{"formula": "fluorite CaF2", "case": "Li_i center", "xc": "DFT (r2SCAN)", "remark": "this charge state isn't settled; may be far off, from a poor partition", "Q_Bader(Li), q = +1 [e]": 0.92}
{"formula": "wurtzite BeO", "case": "Li_Be center", "xc": "DFT (r2SCAN)", "Q_Bader(Li), q = -1 [e]": 0.87}
{"formula": "3C-SiC", "sg": "F-43m", "case": "Li_C center", "xc": "DFT (r2SCAN)", "Q_Bader(Li), q = +3 [e]": 0.81, "Q_Bader(Li), q = +2 [e]": 0.81}
{"formula": "wurtzite GaN", "sg": "P63mc", "case": "interstitial Li", "xc": "DFT (r2SCAN)", "Q_Bader(Li), q = +1 [e]": 0.85}
{"formula": "α-As2Te3", "sg": "C2/m", "case": "Li_i center", "xc": "r2SCAN+rVV10", "Q_Bader(Li), q = +1 [e]": 0.88}
{"formula": "rutile MgF2", "sg": "P42/mnm", "case": "interstitial Li", "xc": "DFT (r2SCAN)", "Q_Bader(Li), q = +1 [e]": 0.90}
{"formula": "cassiterite (SnO2)", "case": "Li_i center", "xc": "DFT (r2SCAN)", "Q_Bader(Li), q = +1 [e]": 0.87}
{"formula": "zinc-blende AlAs", "sg": "F-43m", "case": "interstitial Li", "xc": "DFT (r2SCAN)", "Q_Bader(Li), q = +1 [e]": 0.86}
{"formula": "rutile TiO2", "case": "Li_Ti center", "xc": "DFT (r2SCAN)", "remark": "this charge state isn't settled", "Q_Bader(Li), q = +1 [e]": 0.90, "Q_Bader(Li), q = 0 [e]": 0.90, "Q_Bader(Li), q = -3 [e]": 0.90}
{"formula": "LiF (100)", "case": "top Li atom (originally bonded to 5 F) carrying 1 Br (the surface has 1 F fewer), in-plane supercell area: 1.18 nm2", "xc": "r2SCAN+rVV10", "Bader charge of the Li atom [e]": 0.91, "distance the Li atom is displaced outwards [angstrom]": 0.11, "shortest Li–surface bond length [angstrom]": 1.87, "residual coordination number of the Li atom to the surface": 4}
{"formula": "zinc-blende GaAs", "sg": "F-43m", "case": "Li on Ga's site", "xc": "DFT (r2SCAN)", "Q_Bader(Li), q = -2 [e]": 0.84}
{"formula": "h-BN", "case": "Li_i center", "xc": "r2SCAN+rVV10", "Q_Bader(Li), q = +1 [e]": 0.89}